Simulation summary

Formula & System & Theory & Remark & Result \\
\hline
Si-O bond breaking by HF(aq) plus H$_{3}$O⁺(aq) in SiO$_{2}$ modeled as a Si(OSiH$_{3}$)(OH)$_{2}$-OH cluster & explicit solvation by 3 extra waters, 1 molar etchant in preassociated form, associative channel & LC-ωPBE-D3(BJ)/SMD//B3LYP-D4 & this method missed its lab check & ΔG(separated reactants → reactant complex) at 25 °C 30.3 kJ mol⁻¹; ΔG$_{TS1}$ vs. isolated reactants (Si–F bond making plus 3 H transfers, T = 25 °C) 69.5 kJ mol⁻¹; Gibbs free energy change for forming the intermediate adduct from the separated reactants at 25 °C 22.1 kJ mol⁻¹; ΔG(isolated reactants → transition state 2) for cleavage of the Si–O bond at 25 °C 32.9 kJ mol⁻¹; Gibbs free energy of the product complex relative to the separated reactants at 25 °C -2.9 kJ mol⁻¹ \\
aqueous Si-Ge oxidation by CH3CO3H (SiGe cluster model: Si(GeH$_{3}$)$_{3}$-GeH$_{3}$) & one-step oxidation, [etchant] = 1 M, 3 extra explicit H2O & ωB97M-V/C-PCM//B3LYP-D4 & this method missed its lab check & ΔG(separated reactants → reactant complex) at 25 °C 40.8 kJ mol⁻¹; Gibbs energy of the transition state relative to the separated reactants (Si-O forms, Ge-O forms, Si-Ge breaks, O-O breaks and H transfer, 25 °C) 138.7 kJ/mol; Gibbs free energy of the product complex relative to the separated reactants at 25 °C -363.8 kJ mol⁻¹ \\